Calculated properties

Formula	Symmetry	Case	Functional	Result	observed
orthorhombic LaYO3	Pnma	-	DFT (r2SCAN)	mass per unit volume 6.00 g/cm^3; energy relative to the most stable decomposition products 16 meV atom⁻¹; cohesive energy 7.07 eV atom⁻¹	-
PtC8S4F12	P21/c	-	r2SCAN+D4	mass per unit volume 2.97 g/cm^3; energy relative to the most stable decomposition products 162 meV atom⁻¹	-
ordered Cu2CdSn0.875Ge0.125Te4	I-42m, no. 121	-	r2SCAN+rVV10	mass per unit volume 6.04 g/cm^3; energy relative to the most stable decomposition products 14 meV atom⁻¹; cohesive energy 3.11 eV atom⁻¹	-
spinel magnesium chromite	-	-	r2SCAN+rVV10	mass per unit volume 4.45 g/cm^3; energy relative to the most stable decomposition products -37 meV atom⁻¹; cohesive energy 5.64 eV atom⁻¹	density 4.4 g/cm³ (spinel)
Ba3Sc(BO3)3	R-3, no. 148	-	DFT (r2SCAN)	mass per unit volume 4.79 g/cm^3; energy relative to the most stable decomposition products -33 meV atom⁻¹; cohesive energy 6.54 eV atom⁻¹	-
Sc5Te4	I4/m, no. 87	-	r2SCAN+rVV10	mass per unit volume 5.08 g/cm^3; energy relative to the most stable decomposition products 68 meV atom⁻¹; cohesive energy 4.61 eV atom⁻¹; D(E_F) 0.69 per eV per atom	-
Sc6Fe8Ga2B32O	Cm	no spin	DFT (r2SCAN)	mass per unit volume 4.78 g/cm^3; cohesive energy 5.86 eV atom⁻¹; D(E_F) 0.267 per eV per atom	-
Th3SiBi2	Fddd	-	r2SCAN+rVV10	mass per unit volume 10.00 g/cm^3; energy relative to the most stable decomposition products -1 meV atom⁻¹; cohesive energy 5.60 eV atom⁻¹; D(E_F) 0.58 per eV per atom	-
ScGa8V7O24	P-3m1, no. 164	-	r2SCAN+U	mass per unit volume 5.34 g/cm^3; energy relative to the most stable decomposition products 54 meV atom⁻¹	-
NaErS2	I4_1/amd, no. 141	-	r2SCAN+rVV10	mass per unit volume 4.96 g/cm^3; energy relative to the most stable decomposition products 36 meV atom⁻¹	-
WAg8Ge7Si8P24	Cm	-	DFT (r2SCAN)	mass per unit volume 4.34 g/cm^3; energy relative to the most stable decomposition products 67 meV atom⁻¹; cohesive energy 3.74 eV atom⁻¹; D(E_F) 0.11 per eV per atom	-
Nd4AsTe3	Cmmm	-	r2SCAN+rVV10	mass per unit volume 7.01 g/cm^3; energy relative to the most stable decomposition products 5 meV atom⁻¹; D(E_F) 0.43 per eV per atom	-
Ca3V10O25	P1, no. 1	-	r2SCAN+U	mass per unit volume 3.56 g/cm^3; energy relative to the most stable decomposition products 56 meV atom⁻¹	-
TbGeO3Cl	C2/m	-	DFT (r2SCAN)	mass per unit volume 5.98 g/cm^3; energy relative to the most stable decomposition products 15 meV atom⁻¹	-
Ni8Si	I4/mmm, no. 139	-	DFT (r2SCAN)	mass per unit volume 8.77 g/cm^3; energy relative to the most stable decomposition products 27 meV atom⁻¹; cohesive energy 4.82 eV atom⁻¹; D(E_F) 0.82 per eV per atom	-
Ag16CdIn14TeSe16S16	C2	no spin	HSEsol	mass per unit volume 5.43 g/cm^3	-